DFT results

With DFT-r2SCAN, we obtain for rhombohedral Cs4MgBr6 (R-3c) a mass density of 3.80 g/cm3, an energy relative to competing phases of 9 meV atom⁻¹ and a cohesive energy of 3.09 eV/atom. Calculations on orthorhombic Na2ZrCl6 (P212121) with r2SCAN+rVV10 yield a magnetization M of 0.00 Bohr magnetons per atom. Calculations on Cu2S (Fm-3m) with DFT-r2SCAN yield a formation enthalpy of -0.12 eV/atom. As measured, Cu2S (P21/c) has a formation enthalpy of -19 kcal/mol (crystalline, from alpha sulfur). With r2SCAN+rVV10 with independent particles and HSE06's gap, at 589 nm, we obtain for Ti2O3(C2O4) (C2/m) (gap: HSE06, wavelength: 589, thickness: 500) an index of refraction at λ = 589 nm (if hν is below the direct bandgap) of 2.07 and a double refraction at 589 nm (if that is longer than the direct-gap wavelength) of 0.261. Calculations on hexagonal PtTe (P63/mmc) with r2SCAN+rVV10 yield a formation enthalpy of -0.18 eV/atom. With DFT-r2SCAN, we obtain for CaMgIn4 (P4/mmm) a formation enthalpy of -0.32 eV/atom. Calculations on NiGeS (Cc) with DFT-r2SCAN yield a formation enthalpy of -0.32 eV/atom. Calculations on orthorhombic Li2HgSCl2 (Cmc21) with r2SCAN+rVV10 yield a formation enthalpy of -1.43 eV/atom.